DFT results

In experiments on unstrained Ti0.75Zr0.25 (alloy, α (hcp), P63/mmc), the band gap is 0 eV (a metal, no gap). Calculations on Ti3Zr (P-6m2) (on the lattice of Sc3Zr) with HISS+SOC yield a calculated Eg of 0.0 eV.
With r2SCAN meta-GGA, we obtain for Cd6SeS3Te2 (C2, #5) (applied [100]–[010] shear of +2.4%) a calculated Eg of 1.0 eV.
Experiment gives SiO2 (P3221) a band gap of 9.0 eV (quartz, approximate). With SOGGA11-X, we obtain for α-quartz SiO2 (P3221, #154) a calculated Eg of 9.6 eV.
Calculations on Al2In3N3P2 (Cm, #8) with HSE06 hybrid DFT yield a calculated Eg of 0.4 eV.
With DD-r2SCANH+SOC, we obtain for Co2NbTaGe2 (P-4m2, #115) a calculated Eg of 1.5 eV.
Calculations on Au2Se2BrCl (P1, #1) with rVV10 yield a calculated Eg of 0.3 eV.
With DFT (PBEsol), we obtain for Ni3Ti2ZrSi3 (P3m1, #156) (with the lattice vectors of ZrTi2Pt3Si3) a calculated Eg of 0.6 eV.
Calculations on tetragonal PbTiO3 (P4mm) (-1% biaxial strain in the (110) plane) with evGW0@r2SCAN yield a calculated Eg of 3.5 eV.
Calculations on ScRbC2S6 (R-3, #148) with HSE12s yield a calculated Eg of 2.1 eV.
With DFT-LDA, we obtain for anhydrite (CaSO4) (Cmcm, #63) (+1.6% uniaxial deformation along [100], cell otherwise fixed) a calculated Eg of 6.0 eV.
With B1WC, we obtain for AuCoS2 (R-3m) a calculated Eg of 1.2 eV.
Calculations on Si3Ge (Fm-3m, #225) with HSE03 yield a calculated Eg of 0.0 eV.
With optB86b-vdW, we obtain for AlNb2Sc (P4/mmm, #123) a calculated Eg of 0.0 eV.
Calculations on K3HCl2 (P-3m1) (-1.5% uniaxial strain along [11-20]) with r2SCAN meta-GGA yield a calculated Eg of 4.2 eV.
Measurements on TiS2 (CdI2 type, P-3m1) find a band gap of 0.3 eV (single crystal). With HSE12, we obtain for TiS2 (R3m) a calculated Eg of 0.9 eV.
Calculations on Ga2CdZnZr8 (P422, #89) with HSEsol yield a calculated Eg of 0.0 eV.
With HSE06 hybrid DFT, we obtain for Y2KF7 (Cmmm, #65) (with the lattice vectors of KSc2F7) a calculated Eg of 8.5 eV.
With PBEsol+SOC, we obtain for PtCo5 (Cmmm, #65) a calculated Eg of 0.0 eV.
Calculations on K2NaLiZn2Se4 (C222) (on the lattice of K2NaLiZn2Te4) with TASK yield a calculated Eg of 2.7 eV.
With r2SCAN-L, we obtain for Cu2GeTe3 (Imm2, #44) (+2% equibiaxial strain in (010), other strain components zero) a calculated Eg of 0.0 eV.
With MS-PBEl, we obtain for ZrPdSn (P63mc) a calculated Eg of 0.0 eV.
Calculations on TiTaCd2 (P4/mmm) with r2SCAN meta-GGA yield a calculated Eg of 0.0 eV.
Calculations on Al2In3Sb2As3 (R3m, #160) (+1% uniaxial strain parallel to [1-100]) with r2SCAN meta-GGA yield a calculated Eg of 0.0 eV.
Calculations on Hg4SSe3 (Pm, #6) with r2SCAN meta-GGA yield a calculated Eg of 0.0 eV.
Calculations on BeGaAlSe4 (I-4) (+0.8% biaxial strain in the (001) plane) with r2SCAN meta-GGA yield a calculated Eg of 2.3 eV.
Calculations on Au5Mn (Cmmm, #65) with r2SCAN+rVV10 yield a calculated Eg of 0.0 eV.
Calculations on NaO (P-6m2, #187) with DD-r2SCANH yield a calculated Eg of 6.3 eV.
With B3PW91, we obtain for SrMg2AsBi (P3m1, #156) a calculated Eg of 1.5 eV.
Calculations on Al5P2As2Sb (R3m) with B1WC yield a calculated Eg of 1.0 eV.
With DD-r2SCANH, we obtain for PtBaO3 (Cmcm, #63) a calculated Eg of 2.4 eV.
With DFT (PBEsol), we obtain for TiCrC2 (R3m) (on the lattice of TiMoC2) a calculated Eg of 0.0 eV.
Calculations on GaPd5Se (P4/mmm, #123) with HSE06 hybrid DFT yield a calculated Eg of 0.0 eV.